Computed values

1. gaseous Ge2H4, name: digermene: ωB97X-D3(BJ) sum of Hirshfeld atomic charges within each GeH2 group 0.00 e